Simulation summary

Compound & Symmetry & Case & Method & Result \\
\hline
ZrNb$_3$Fe$_8$ & R3m, no. 160 & Hf atom occupying a Zr lattice site, 1 in 4 & DFT (r2SCAN) & unit-cell parameter a 4.908 angstrom; unit-cell parameter c 24.08 angstrom; average bond length at the dopant site (16 nearest neighbors) 2.917 angstrom; relative change in mean atomic volume -0.205 % \\
PtNiAl$_2$ & I-4m2, no. 119 & - & DFT (r2SCAN) & unit-cell parameter a 3.615 angstrom; unit-cell parameter c 8.084 angstrom \\
BaIr$_4$Si$_4$ & I4/m, no. 87 & Sb atom occupying a Si lattice site, 1 in 12 & DFT (r2SCAN) & unit-cell parameter a 8.859 angstrom; unit-cell parameter c 4.159 angstrom; average bond length at the dopant site (6 nearest neighbors) 2.607 angstrom; relative change in mean atomic volume 2.849 % \\
Sn$_3$Si$_5$Ge$_8$ & P3m1, no. 156 & In atom occupying a Si lattice site (site 1 of 5), 1 in 15 & DFT (r2SCAN) & unit-cell parameter a 4.061 angstrom; unit-cell parameter c 27.09 angstrom; average bond length at the dopant site (4 nearest neighbors) 2.619 angstrom; relative change in mean atomic volume 0.957 % \\
HfNbWC3 & P3m1 & Ti substituting for Hf, 1 in 4 & DFT (r2SCAN) & unit-cell parameter a 3.160 angstrom; unit-cell parameter c 7.734 angstrom; average bond length at the dopant site (6 nearest neighbors) 2.230 angstrom; relative change in mean atomic volume -1.126 % \\
Ti$_2$TaNbN$_4$ & I4/mmm, no. 139 & - & DFT (r2SCAN) & unit-cell parameter a 4.332 angstrom; unit-cell parameter c 8.637 angstrom; theoretical density 8.720 g/cm3; mean distance to the closest neighbouring atom 2.152 angstrom; shortest interatomic distance d$_{min}$ 2.137 angstrom \\
Mg$_3$Sc$_3$Rh$_2$ & P-62m, no. 189 & Hf atom occupying a Sc lattice site, 1 in 9 & DFT (r2SCAN) & unit-cell parameter a 7.551 angstrom; unit-cell parameter c 3.209 angstrom; average bond length at the dopant site (12 nearest neighbors) 3.022 angstrom; relative change in mean atomic volume -0.116 % \\
LaYAl$_2$ & I4/mmm, no. 139 & - & DFT (r2SCAN) & unit-cell parameter a 5.236 angstrom; unit-cell parameter c 7.415 angstrom; theoretical density 4.603 g/cm3; mean distance to the closest neighbouring atom 3.208 angstrom; average nearest-neighbor distance around Al (CN = 8) 3.208 angstrom \\